Y2O3(111) (bixbyite, clean surface), surface O atom (bonded to 3 Y, and to Si of the adsorbate; 0.2 Å above the adsorbate-free surface's top heavy atom) beside reacted SiMe3Cl (split into C3H9Si (on O and Y) and Cl (on Y)), θ = 0.52 nm⁻² | r²SCAN on r²SCAN+rVV10 geometries (remark: other products may be lower) | ground-state Bader charge of O -1.59 e | Bader charge of O with the core hole (hole charge included) -0.92 e
monoclinic HfO2 (P21/c), In on Hf's site next to In on Hf's site, charge 0 | r²SCAN | net Bader charge of one oxygen atom located 3.1 Å from the center of the defect, for the lower-valued of 2 kinds of site there -1.34 e | net Bader charge of one oxygen atom located 3.1 Å from the center of the defect, for the higher-valued of 2 kinds of site there -1.28 e | net Bader charge of one oxygen atom located 3.2 Å from the center of the defect, for the lower-valued of 2 kinds of site there -1.28 e | net Bader charge of one oxygen atom located 3.2 Å from the center of the defect, for the higher-valued of 2 kinds of site there -0.74 e | Bader effective charge of an individual Hf atom at a distance of 3.4 Å from the defect center 2.64 e | Bader effective charge of an individual O atom at a distance of 3.8 Å from the defect center -1.33 e
A-La2O3, Ge_La-Zr_La associate, charge state +2 | r²SCAN | Bader effective charge of an individual O atom at a distance of 3.8 Å from the defect center -1.40 e | q_Bader(O) averaged over 2 atoms 4.4 Å from the defect center -1.39 e | Bader effective charge of an individual O atom at a distance of 5.2 Å from the defect center -1.40 e
clean c-TaN(100) with a distorted structure, O atom (bonded to C and Ti, and to Ta of the surface; one of 4 alike) of intact adsorbed Ti(OiPr)4, θ = 0.65 nm⁻² | r²SCAN on r²SCAN+rVV10 geometries (remark: the thin slab distorts; the surface is metastable, as it has a lower form) | ground-state Bader charge of O -1.24 e | range of initial-state O 1s core-level shifts among like atoms (max − min) 0.32 eV
α-quartz GeO2, P_Ge-V_O associate, charge state -1 | r²SCAN (remark: the vacancy's electrons may be shared out unevenly) | Bader effective charge of an individual O atom at a distance of 0.1 Å from the defect center -1.51 e | q_Bader(O) averaged over 2 atoms 2.5 Å from the defect center -1.44 e | Bader effective charge of an individual O atom at a distance of 2.8 Å from the defect center -1.42 e | net Bader charge of one germanium atom located 2.8 Å from the center of the defect, for the lower-valued of 2 kinds of site there 1.93 e | net Bader charge of one germanium atom located 2.8 Å from the center of the defect, for the higher-valued of 2 kinds of site there 2.53 e | Bader effective charge of an individual Ge atom at a distance of 2.9 Å from the defect center 1.41 e
amorphous Al2O3 with 7.2 OH groups/nm², surface O atom (bonded to H and Al, and to Hf of the adsorbate; donating an H bond to N; 0.5 Å below the adsorbate-free surface's top heavy atom) beside intact adsorbed Hf(NEt2)4, θ = 0.45 nm⁻² | r²SCAN on r²SCAN+rVV10 geometries (remark: one small patch, and a learned potential made the glass; the surface is metastable, as it has a lower form; at best metastable, as a reacted form is lower) | ground-state Bader charge of O -1.48 e | Bader charge of O with the core hole (hole charge included) -0.90 e
OH-terminated anatase TiO2(001) (4.7 terminal OH nm⁻²), surface O atom (bonded to Ti, and to Ti of the adsorbate; 0.1 Å below the adsorbate-free surface's top heavy atom; one of 2 alike) beside the adsorbed product of the step (O)2Ti(OiPr)2* + H2O → (O)2Ti(OH)(OiPr)* + iPrOH (earlier: Ti(OiPr)4 binds at O-H and loses OiPr as iPrOH, then the grafted group loses OiPr as iPrOH to another O-H), θ = 0.78 nm⁻² | r²SCAN on r²SCAN+rVV10 geometries (remark: the real surface's full reconstruction is left out; the product may have lower forms) | ground-state Bader charge of O -1.10 e | Bader charge of O with the core hole (hole charge included) -0.69 e
α-cristobalite SiO2(101) with 4.9 single silanols per nm², surface O atom (bonded to Si, and to B of the adsorbate; 0.3 Å below the adsorbate-free surface's top heavy atom) beside the adsorbed product of the step O-H* + B(OEt)3 → O-B(OEt)2* + EtOH, coverage 0.61 per nm² | r²SCAN on r²SCAN+rVV10 geometries (remark: the product may have lower forms) | ground-state Bader charge of O -1.62 e | Bader charge of O with the core hole (hole charge included) -0.91 e